Within r²SCAN+rVV10 on rescaled r²SCAN geometries, S at a vacancy trap on the Si sublattice of orthorhombic IrSi (No. 62) (sulfur with 6 Ir and 2 Si in its coordination shell) (remark: not checked against measurements) is found to have a binding energy of interstitial S to the vacancy (positive if they attract, without zero-point energy) of 4.70 eV and a binding energy of interstitial S to the vacancy (positive if they attract, with zero-point energy from r2SCAN) of 4.73 eV.

Within r²SCAN+rVV10 on rescaled r²SCAN geometries, S at a vacancy trap on the Zr sublattice of orthorhombic ZrSi2 (No. 63) (S coordination: 2 Si + 5 Zr, off-lattice host Si) (remark: not checked against measurements) is found to have a binding energy of interstitial S to the vacancy (positive if they attract, without zero-point energy) of 2.43 eV and a binding energy of interstitial S to the vacancy (positive if they attract, with zero-point energy from r2SCAN) of 2.43 eV.